Computed values

DFT (r2SCAN) gives the orthorhombic Gd5Y3O12 (111) surface (space group I212121, #24) (remark: with the H2O and NH3 split) an adsorption energy difference (H2O minus NH3) at a metal or metalloid cation site of -1.01 eV.

DFT (r2SCAN) gives the trigonal Ba3Sc2WO9 (10-10) surface (space group P-3m1, #164) (remark: with the H2O and NH3 split) an adsorption energy difference (H2O minus NH3) at a metal or metalloid cation site of -0.93 eV.